First-principles data

- Hf₂S₆Sn (P3̄1m, trigonal): PBE calculated band gap 0.80 eV
- CaPt₄Si₃ (P4/mmm, tetragonal): r2SCAN calculated band gap 0.00 eV
- Cs₂Se (P4/nmm, tetragonal): HSE06 calculated band gap 2.81 eV
- Cl₂Pd₃S₄ (C2/m, monoclinic): HSE06 calculated band gap 1.30 eV
- ClOTl (Pmmn, orthorhombic): HSE06 calculated band gap 1.89 eV
- Cl₃NU (Cmcm, orthorhombic): HSE06 calculated band gap 2.67 eV
- As₇K₃ (R3m, rhombohedral), start: r²SCAN: GW (G0W0@r2SCAN) calculated band gap 1.88 eV
- N₂NdPm (R3̄m, rhombohedral): HSE06 (remark: 4f levels left out) calculated band gap 0.58 eV
- inverse spinel CdIn₂O₄ (Imma, orthorhombic): DD-r2SCANH with spin-orbit coupling calculated band gap 2.36 eV
- KPtCrF6 (F-43m): r2SCAN calculated band gap 1.77 eV
- Bi2SiO5 (Cmc21): HSE06 calculated band gap 4.04 eV
- Br₆K₃Lu (R3̄c, rhombohedral): DD-r2SCANH with spin-orbit coupling calculated band gap 7.54 eV
- BiLa₃O₂S₄ (P4/nmm, tetragonal): r2SCANh calculated band gap 0.82 eV
- Ga₂H₇Na (P2₁/c, monoclinic): HSE06 calculated band gap 5.95 eV
- F₇Mo₂Tl (Fm3̄m, cubic): HSE06 calculated band gap 2.96 eV
- Be₂ClP (Pna2₁, orthorhombic): r2SCAN+rVV10 calculated band gap 3.37 eV
- CO2 (Cmce): HSE06 calculated band gap 8.44 eV
- AuPSr (P6₃/mmc, hexagonal): PBE calculated band gap 0.00 eV
- Cl₄CrFe (P2₁2₁2, orthorhombic): r2SCAN+U+rVV10 calculated band gap 1.48 eV
- EuIn (Pm3̄m, cubic): r2SCAN calculated band gap 0.00 eV
- Ag₂Se₄SiSn (I222, orthorhombic): r2SCAN+rVV10 calculated band gap 0.40 eV
- CsCuLa₂S₄ (C2/m, monoclinic): HSE06 calculated band gap 2.70 eV
- KCuTe (P-6m2): HSE06 calculated band gap 1.55 eV
- AsCa₃Cl₃ (Pm3̄m, cubic): DD-RSH-CAM with spin-orbit coupling calculated band gap 3.59 eV
- HfCr2B2 (I4/mmm): r2SCAN calculated band gap 0.00 eV
- LaLuO₆Y₂ (R3, rhombohedral): HSE06 calculated band gap 5.78 eV
- BiBrSe (Pnma, orthorhombic): HSE06 calculated band gap 2.14 eV [observed: optical gap 1.54 eV (light polarised E perpendicular to c)]
- B₂BiF₃O₃ (P1, triclinic): HSE06 calculated band gap 6.87 eV
- HfMoO₇Te (P3, trigonal): HSE06 calculated band gap 5.35 eV
- α-Fe2O3 (R-3c): PBE0 calculated band gap 4.18 eV [observed: band gap 2.2 eV (α, pure)]
- Au₂BrCs₃ (Cmcm, orthorhombic): r2SCAN+rVV10 calculated band gap 1.76 eV
- BrCs₂F₅Pb (Cm, monoclinic): HSE06 calculated band gap 3.95 eV